DFT results

NaLi3N12 (C2/m) / RPA@r²SCAN / energy of mixing ΔE$_{mix}$ (reference states: LiN$_3$ and NaN$_3$, both in space group C2/m): 15.10 meV per atom
ordered Na$_{0.5}$Li$_{0.5}$N$_3$ (P2/m, #10) / LDA (remark: doubtful: it includes the strain energy of another functional's geometry) / energy of mixing ΔE$_{mix}$ (reference states: LiN$_3$ and NaN$_3$, both in space group C2/m): 13.27 meV per atom
Na3LiN12 (C2/m) / B3LYP (remark: doubtful: it includes the strain energy of another functional's geometry) / energy of mixing ΔE$_{mix}$ (reference states: LiN$_3$ and NaN$_3$, both in space group C2/m): 9.919 meV per atom